compound; space group; method; result
monoclinic Ba6Bi2PTe; #14; r2SCAN+rVV10; "average net Bader charge per Ba atom 1.23 e; average net Bader charge per Bi atom -1.94 e; average net Bader charge per P atom -1.95 e; average net Bader charge per Te atom -1.53 e"
Ti2MoCo; P4/mmm; DFT (r2SCAN); "average net Bader charge per Ti atom 1.18 e; average net Bader charge per Mo atom -1.09 e; average net Bader charge per Co atom -1.28 e"
orthorhombic Y3Zn4Si4; #71; DFT (r2SCAN); "average net Bader charge per Y atom 1.64 e; average net Bader charge per Zn atom -0.30 e; average net Bader charge per Si atom -0.94 e"
monoclinic Pb3OSeS; #11; r2SCAN+rVV10; "average net Bader charge per Pb atom 1.07 e; average net Bader charge per O atom -1.22 e; average net Bader charge per Se atom -0.98 e; average net Bader charge per S atom -1.01 e"
trigonal NiCm6Si2S14; #143; DFT (r2SCAN); "average net Bader charge per Ni atom 0.83 e; ⟨q_Bader⟩(Cm) 1.89 e; average net Bader charge per Si atom 2.72 e; average net Bader charge per S atom -1.26 e"
orthorhombic dithorium oxide phosphate; #64; DFT (r2SCAN); "average net Bader charge per Th atom 2.91 e; average net Bader charge per P atom 3.89 e; average net Bader charge per O atom -1.51 e"
monoclinic Ti4GeAs7; #6; DFT (r2SCAN); "average net Bader charge per Ti atom 1.44 e; average net Bader charge per Ge atom -0.27 e; average net Bader charge per As atom -0.78 e"
monoclinic Hf4Ti2In3; #12; DFT (r2SCAN); "average net Bader charge per Hf atom 0.47 e; average net Bader charge per Ti atom 0.71 e; average net Bader charge per In atom -1.10 e"
hexagonal Cu2InGa2; #194; DFT (r2SCAN); "average net Bader charge per Cu atom -0.41 e; average net Bader charge per In atom 0.45 e; average net Bader charge per Ga atom 0.18 e"
C7H5Cl2NO; Cc; r2SCAN+rVV10; "average net Bader charge per C atom 0.31 e; average net Bader charge per H atom 0.18 e; average net Bader charge per O atom -1.24 e; average net Bader charge per N atom -1.37 e; average net Bader charge per Cl atom -0.24 e"
rhombohedral BaAl; #166; r2SCAN+rVV10; "average net Bader charge per Ba atom 0.77 e; average net Bader charge per Al atom -0.77 e"
monoclinic Co2PdPt6; #12; DFT (r2SCAN); "average net Bader charge per Co atom 0.73 e; average net Bader charge per Pd atom 0.00 e; average net Bader charge per Pt atom -0.24 e"